compound	system	functional	remark	result
α-cristobalite SiO2(101) with single silanols (one OH per surface Si) at 4.9 per nm²	reaction Si-O-H* + HfCl4 → Si-O-HfCl3* + HCl (next cycle's ligand exchange; following O-H* + SiCl4 → O-SiCl3* + HCl and then O-SiCl3* + H2O → O-SiCl2(OH)* + HCl and then O-SiCl2(OH)* + H2O → O-SiCl(OH)2* + HCl and then O-SiCl(OH)2* + H2O → O-Si(OH)3* + HCl; the grafted Si is bonded to one O of the surface), surface supercell of 1.63 nm²	transition-state theory on rev-vdW-DF2//r2SCAN+rVV10	r2SCAN+rVV10 missed its lab check on barriers	log10 k_ads→TS (k in s⁻¹) at 100 °C 3.6; log10 k_ads→TS (k in s⁻¹) at 200 °C 5.6; log10 k_ads→TS (k in s⁻¹) at 300 °C 6.9; log10 k_ads→TS (k in s⁻¹) at 400 °C 7.8
low-density amorphous InGaZnO4 (4.75 g/cm³)	O atom (bonded to 1 In, 2 Ga and 1 Zn at 1.88 to 2.61 Å), quenched, defect-free, sample ID 4	r2SCAN with semicore states	such values missed their lab check; a learned potential made the glass	¹⁷O NMR quadrupolar coupling parameter C_Q 2.58 MHz